With a photodiode's simulation (drift-diffusion, with HSE06's gap and AMSET on r2SCAN's bands), we obtain for orthorhombic LaYO3 in Pnma (wavelength: 160, thickness: 2000, diameter: 50, bias: 3, gap: HSE06, bands: semilocal) a QE (λ = 160 nm) of 100 %.